First-principles data

the elementary step CH3N(C)CH2CH2NCH2* → CH3N(C)CH2CH2NCH* + H* at the Al/Ni-terminated (110) surface of NiAl was studied in harmonic transition-state theory on optB88-vdW//rev-vdW-DF2 (remark: the same calculation in rev-vdW-DF2 missed its lab check on barriers), where its log10 of the forward rate constant in s⁻¹ (200 °C) equals 8.0, its log10 of the forward rate constant in s⁻¹ (300 °C) equals 8.9, its log10 of the forward rate constant in s⁻¹ (400 °C) equals 9.5 and its log10 of the backward rate constant in s⁻¹ (300 °C, per site at unit coverages) equals 7.8. Trimethylindium adsorbed on clean Mo(110) (A = 1.12 nm² per cell) was studied in optB88-vdW//r2SCAN+rVV10 (remark: not checked against measurements), where its molecular adsorption energy (negative if bound) equals -0.58 eV. the gas-phase reaction ZrCp2Cl2 + NH3 → ZrCpCl2(NH2) + CpH was studied in ωB97M-V//PBE0-D3(BJ) (remark: not checked against measurements; the barrier from the reactants' complex may be much higher), where its activation enthalpy at 298 K (one step, from separated reactants) equals 142.9 kJ/mol, its Gibbs energy of activation at 298 K and 1 bar (one step, from separated reactants) equals 186 kJ/mol, its Gibbs energy of activation at 500 K and 1 bar (one step, from separated reactants) equals 217 kJ/mol and its Gibbs energy of activation at 700 K and 1 bar (one step, from separated reactants) equals 246 kJ/mol. Within transition-state theory on r2SCAN+rVV10, (cyclopentadienyl)tris(dimethylamido)hafnium adsorbed on a full inhibitor layer of ethanethiol (bound by EtSH + OH* → C2H5S* + H2O; 3.3 per nm²) on amorphous HfO2 with 6.7 OH/nm² (1.19 nm² surface unit cell, gas-phase pressure of 10 Pa) (remark: not checked against measurements; one patch of a glass that a learned potential made; with estimated vibrations) is found to have a log10 of the equilibrium fractional coverage by the intact molecule, ignoring reactions (250 °C) of -7.6. Within ωB97X-D3(BJ), the transition state of the gas-phase ligand exchange SiCl4 + Al(N(CH3)2)3 → SiCl3N(CH3)2 + Al(N(CH3)2)2Cl (along the singlet reaction coordinate) is found to have a Al-Cl distance (forming bond) of 2.61 Å and a Al-Cl Mayer bond order (forming bond) of 0.29. the aqueous equilibrium [VO2(OH)2]⁻ + C6H6O2 ⇌ [VO2(C6H5O2)(OH)]⁻ + H2O (ligand, in any protonation state: catecholate) was studied in r2SCAN-D4/SMD//B3LYP-D4 with no outer waters (remark: not checked against measurements, and ωB97M-V/SMD's mean absolute error on binding constants is 8.1 log units), where its log10 of the equilibrium constant at 25 °C equals 0.6. The reaction Si-H* + CoCp2 → Si-Co(C5H5)* + CpH (ligand exchange on a hydrogen-ended surface) on 2×1-reconstructed Si(100) with each dimer atom terminated by one H (A = 1.18 nm² per surface cell) was studied in rev-vdW-DF2//r2SCAN+rVV10 (remark: not checked against measurements; its electronic state is in doubt), where its reaction energy (from the separated reactants to the separated products) equals 1.49 eV and its desorption energy of the gaseous product equals 1.37 eV. C on O's site next to C on O's site in beta-Ga2O3 (C2/m) (charge -1, spin 1/2, on the O site with 3 Ga at a mean 1.87 Å and the O site with 3 Ga at a mean 1.87 Å, about C2h symmetry) was studied in r2SCAN on HSE06 geometries, where its net spin on all the C atoms equals 0.55 electrons, its net spin on all the Ga atoms equals 0.27 electrons and its net spin on all the O atoms equals 0.17 electrons. Within rev-vdW-DF2, CHNH_ads on tungsten (110) (remark: this method missed its lab check) is found to have a formation energy (against CH4(g), NH3(g) and H2(g)) of -0.35 eV. an isolated pair of neutral Mg and Ni atoms (lowest electronic state found, relative to the separate atoms) was studied in scalar-relativistic PBE0 (remark: not checked against measurements), where its interaction energy (1 Å apart) equals 51.38 eV, its interaction energy (1.1 Å apart) equals 31.64 eV, its interaction energy (1.2 Å apart) equals 19.96 eV, its interaction energy (1.3 Å apart) equals 12.84 eV, its interaction energy (1.4 Å apart) equals 8.351 eV and its interaction energy (1.5 Å apart) equals 5.450 eV. A P-for-C substitution adjacent to a C vacancy defect (P(C)–Vac(C)) in 4H-carborundum (4H stacking, Q = +1 e, at C positions with 4-fold (1.89 Å) and 4-fold (1.88–1.90 Å) Si coordination) was studied in r²SCAN, where its Bader charge of Si (mean over 2 atoms 3.3 Å from the defect's centre) equals 2.67 e, its Bader charge of C (mean over 2 atoms 3.3 Å from the defect's centre) equals -2.64 e, its Bader charge of C (one atom 4.0 Å from the defect's centre) equals -2.73 e, its Bader charge of C (one atom 4.4 Å from the defect's centre) equals -2.65 e and its Bader charge of C (mean over 2 atoms 4.6 Å from the defect's centre) equals -2.72 e. The reaction Ru(EtCp)2 → C14H17Ru* + H* (by C-H scission; Ru(EtCp)2 = bis(ethylcyclopentadienyl)ruthenium) at a full inhibitor layer of pentanenitrile (bound by BuCN → C5H8N* + ½ H2; 2.5 per nm²), less one molecule per cell, on clean Ru(0001) (A = 1.57 nm² per cell) was studied in rev-vdW-DF2//r2SCAN+rVV10 (remark: not checked against measurements), where its transition-state energy (relative to the separated reactants) equals 0.16 eV, its activation barrier (from the adsorbed state) equals 0.92 eV, its shift of the transition-state energy by the inhibitor (inhibited less uninhibited surface, each at its best site) equals 1.99 eV and its reaction energy (from the separated reactants to the adsorbed products) equals -0.68 eV.